crystal, symmetry, functional, remark, net moment [μB/atom]
NaPb14GdTe24, P1, r2SCANh, -, 0.17
In2Se5, "C2/m, No. 12", r2SCAN+rVV10, -, 0.00
RuSn4Te2, "P-3m1, No. 164", DFT-PBEsol, -, 0.00
ordered Sn0.25Ge0.75Se2O6, "R-3, No. 148", r2SCAN+rVV10, -, 0.00
LiAgGa2O4, "Pc, No. 7", DFT (r2SCAN), -, 0.00
WReC, P63mc, DFT (r2SCAN), -, 0.00
Ac2MgHfTe6, "P2_1/c, No. 14", r2SCAN+rVV10, -, 0.00
ordered Mg1.5Hg0.5Pt3Ga, "I4/mmm, No. 139", DFT-PBEsol, -, 0.00
Pt4AgAu, "C2/m, No. 12", DFT (r2SCAN), -, 0.00
ordered Sn0.75Si0.25, "I-42d, No. 122", DFT (r2SCAN), -, 0.00
La4Ti3O12, "P-1, No. 2", DFT (r2SCAN), -, 0.00
AlRhF6, "R-3, No. 148", DFT (r2SCAN), -, 0.00
MgIr2PtGe2, Pnma, DFT (r2SCAN), -, 0.00
Li4SrO, "P4/nmm, No. 129", DFT (r2SCAN), -, 0.00
BiGa(BO3)2, "R-3c, No. 167", DFT (r2SCAN), -, 0.00
Hg2CdTe2S, "Cmc2_1, No. 36", r2SCAN+rVV10, -, 0.00
LiZr3Rh2N, "Fd-3m, No. 227", DFT (r2SCAN), -, 0.00
HfFe6Si4P2, "Immm, No. 71", DFT (r2SCAN), -, 0.00
AlTi3N4, "Pm-3m, No. 221", DFT (r2SCAN), -, 0.00
Tl2YSb4O12Cl, "Cm, No. 8", r2SCAN+rVV10, -, 0.00
MgGa2Si(BO3)4, R-3, DFT (r2SCAN), -, 0.00
Rh15Pt9Sn4, "R-3m, No. 166", DFT (r2SCAN), -, 0.00
Rb2Sc9Te12, "P-31m, No. 162", DFT (r2SCAN), -, 0.00
ZnGeI2Br4, C2/c, DFT (r2SCAN), -, 0.00
KLaVO4, "P4/nmm, No. 129", DFT (r2SCAN), -, 0.00
Ca6Sn13Te20, P4/mmm, r2SCAN+rVV10, -, 0.00
Na3LiP2O7, "C222_1, No. 20", r2SCAN+rVV10, -, 0.00
Ag2HgGeS4, "Pc, No. 7", r2SCANh, -, 0.00
Ti4Au4N3, R-3m, DFT (r2SCAN), -, 0.00
Ta4MoS10, "Cm, No. 8", r2SCAN+rVV10, the magnetic order is undecided, 0.13
Ga2GeO5, "P-6, No. 174", DFT (r2SCAN), -, 0.00
Li2Mg3ZrO6, "C2/m, No. 12", hybrid DFT (HSE06), -, 0.00